Simulation summary

Compound & Symmetry & System & Method & Result \\
\hline
Pt₃PdSe₈ & - & atomically thin sheet & r2SCAN+rVV10 & VBM depth below vacuum 5.89 eV \\
FeCo₅Ni₂ & I4/mmm & - & MACE-MPA-0 (machine-learned potential) & G_VRH 88.14 GPa; Hill-averaged Young's modulus 228.2 GPa; stiffness matrix element C11 252.8 GPa; stiffness matrix element C12 166.1 GPa; stiffness matrix element C13 144.5 GPa; stiffness matrix element C33 252.4 GPa \\
IrCo₂Pt & P4/nmm & Cu at the Pt position (CuPt), 1 out of 8 & GGA-PBEsol & D(E) averaged from about 0.4 eV below to about 0.4 eV above E_F 1.410 states/eV per atom; DOS spin polarization near E_F -12.34 %; total magnetization of the cell 25.69 μB; largest local spin magnetic moment μ_spin 1.711 μB \\
BaPbIn4O8 & P2/m & - & MACE-MPA-0 (machine-learned potential) & ΔH_f -1.71 eV per atom \\
H4CuBO4Cl & P4/n & Al substituting for B, 1 in 4 & PBEsol+SOC & total magnetization of the cell 3.994 μB; largest local spin magnetic moment μ_spin 0.657 μB; maximum absolute m_orb over all atomic sites 0.119 μB \\
Hf₃Ti₂Ge₃ & P6₃/mcm & Ga at the Ge position (GaGe), 1 out of 12 & HSE06 hybrid DFT & D(E) averaged from about 0.4 eV below to about 0.4 eV above E_F 0.380 states/eV per atom \\
PuOs₂Si₂ & I4/mmm & - & HSE06 hybrid DFT & calculated band gap E_g 0.00 eV \\
B1 magnesium selenide & - & - & r2SCAN+rVV10 & median of the optical transition energies 6.361 eV \\
silver metaborate & C2/c & (001) face, 7.6 Å thick layer & r2SCAN+rVV10 & VBM depth below vacuum 6.54 eV \\
ordered Cd₀.₅Zn₀.₅Se₀.₅Te₀.₅ & Cc & In at the Zn position (InZn), 1 out of 8 & HSE06 hybrid DFT & calculated energy gap between occupied and unoccupied states 0.000 eV \\
ruthenium monosulfide & P4/nmm & - & HSE06+D3(BJ) & D(E) averaged from about 0.2 eV below to about 0.2 eV above E_F 0.208 states/eV per atom; average electron speed at the Fermi level 6.124 10⁵ m/s \\
ordered Mg₀.₅Zn₀.₃₇₅Cd₀.₁₂₅Te & C2 & - & HSE06 hybrid DFT & hole conductivity effective mass (directional harmonic mean) 0.331 m₀; enthalpy of mixing ΔH_mix from the I4̄2d end members MgZnTe₂ and MgCdTe₂ 3.364 meV atom⁻¹ \\